First-principles data

Task: estimate the N12 result for Zr₂GaC (R3̄m, No. 166).
Answer: theoretical band gap 0.00 eV

Q: What does r²SCAN give for TaIrPdNi (I-4m2)?
A: The theoretical band gap is 0.00 eV.

Task: estimate the HSEsol result for Rb4Sr4AsPBi2 (I4mm) (on the lattice of Cs4Sr4AsPBi2).
Answer: theoretical band gap 1.19 eV

Task: estimate the HSEsol result for PbZn3Se2Te2 (R3m).
Answer: theoretical band gap 1.05 eV